DFT results

Task: estimate the PET-OMat-S (machine-learned potential) result for Ru₂IrNiAl₄ [R3̄m].
Answer: frequency of the lowest Γ-point optical mode (negative values denote imaginary frequencies) 142.9 cm^-1

Q: What does r2SCAN+rVV10 give for Pb$_{2}$Bi$_{2}$Se$_{5}$ [P-3m1]?
A: The hole effective mass m$_{h}$* harmonically averaged over directions is 0.204 m_e.

Task: estimate the rigid-ion Morse (force field) result for Ba$_{2}$SrTi$_{3}$O$_{9}$ [Cmmm] (uniaxial [100] strain of +1.6%).
Answer: strain energy 2.294 meV/atom and uniaxial tensile stress (negative in compression) 3.617 GPa

Task: estimate the MACE-MPA-0 (machine-learned potential) result for Cd$_{7}$S$_{5}$Se$_{2}$ [R3m] ((0001) in-plane biaxial strain of -3%).
Answer: strain energy 12.80 meV/atom and mean in-plane stress σ$_{∥}$ (positive = tensile) -2.554 GPa